DFT results

formula	space group	theory	remark	result
Mn3Ir13	No. 38	GGA-PBEsol	not the ground state	volume 13.6 Å³/atom
CaScAu	P-62m	GGA-PBEsol	-	lowest optical phonon at the zone centre (negative if imaginary) -43.68 cm⁻¹